Calculated properties

When Pd₅NiGe₄ in Pm is calculated with MS0, the average DOS within approximately ±0.2 eV of the Fermi level is 0.189 states/eV per atom.
When L21-TiNi₂Al ((001)-plane biaxial strain: -0.8%) is calculated with DFT (LDA), the average DOS within approximately ±0.2 eV of the Fermi level is 0.841 states/eV per atom, the Fermi velocity averaged over the Fermi surface is 2.972 10⁵ m/s, the E(ε) − E(0) is 0.996 meV/atom and the avg. in-plane stress (+ = tension) is -1.544 GPa.
When RhLi7 in Fm-3m is calculated with GAM, the average DOS within approximately ±0.2 eV of the Fermi level is 0.436 states/eV per atom.
When Pb₂Sn₂MgS₅ in R3m is calculated with vdW-DF-cx, the average DOS within approximately ±0.2 eV of the Fermi level is 0.018 states/eV per atom.
When Sr₂Pd₃MgBi₄ in P-4m2 is calculated with mBEEF (remark: doubtful), the average DOS within approximately ±0.2 eV of the Fermi level is 0.317 states/eV per atom.
When PdCo₃Ni₃ in R3m is calculated with DFT-r2SCAN, the average DOS within approximately ±0.2 eV of the Fermi level is 1.002 states/eV per atom, the degree of spin polarisation around EF is -71.19 % and the maximum local spin moment is 2.041 μ_B.
When LuC₂ in C2/c (cell parameters taken from GdC₂) is calculated with HSE12s, the average DOS within approximately ±0.2 eV of the Fermi level is 0.246 states/eV per atom.
We ran LAK on W₂B₃ in Imm2 ((100)-plane biaxial strain: +1%) and found that its average DOS within approximately ±0.2 eV of the Fermi level is 0.255 states/eV per atom.
We ran DFT (LDA) on LaNiO₃ in Pm-3m and found that its average DOS within approximately ±0.2 eV of the Fermi level is 0.307 states/eV per atom.
When Hf₄MgN₂O in P-6m2 is calculated with DFT-PBEsol, the average DOS within approximately ±0.2 eV of the Fermi level is 0.305 states/eV per atom.
When TaN in P6₃/mmc is calculated with DFT (LDA), the average DOS within approximately ±0.2 eV of the Fermi level is 0.463 states/eV per atom.
We ran OFR2 on Cr2HgN in Pmmn and found that its average DOS within approximately ±0.2 eV of the Fermi level is 0.653 states/eV per atom, its degree of spin polarisation around EF is -19.24 % and its maximum local spin moment is 2.822 μ_B.